Computed values

1. Ni at the (221)[1-10] Σ9 STGB of fcc Cu, substituted for Cu, areal solute concentration 2.61 atoms/nm²: LAK + Landauer transport (remark: the same calculation in r2SCAN missed its lab check on pure metals' clean boundaries; the solute hardly binds there; the solute's site lies off the boundary plane; may not be converged) solute-induced increase in specific grain boundary resistance 0.049 fΩ m², RA product 0.303 fΩ m², electron reflection coefficient R (mean) 25.6 %, Landauer–Büttiker conductance per unit area 0.8458 ×10¹⁵ S/m²
2. S solute at the Σ5(001) twist GB in bcc Mo, interstitial occupancy, solute areal density of 2.01×10¹⁴ cm⁻²: PBEsol + Landauer transport (remark: the same calculation in r2SCAN missed its lab check on pure metals' clean boundaries; may not be converged) solute-induced increase in specific grain boundary resistance 0.25 fΩ m², RA product 1.32 fΩ m², electron reflection coefficient R (mean) 62.6 %, Landauer–Büttiker conductance per unit area 0.4756 ×10¹⁵ S/m²